Simulation summary

When AgCuNiSn in F-43m, No. 216 is calculated with PBE, the DOS within ~0.2 eV of EF is 0.416 states/eV per atom and the mean Fermi velocity ⟨vF⟩ is 8.016 10⁵ m/s.